Computed values

Ca6TiO8 (Fm-3m) | r2SCAN | bulk modulus 115 GPa
Zn$_3$Al$_2$Te$_6$ (C2, #5), temperature: 900, bands: hse06, carriers: electrons, doping: 19 | perturbation theory (r2SCAN) | electronic permittivity, as AMSET was given it 7.6